DFT results

## (11-20) Ga2AlSb3 surface in P3m1, #156, 8.8 Å thick
HSE06@PBE results
computed band gap: 1.2 eV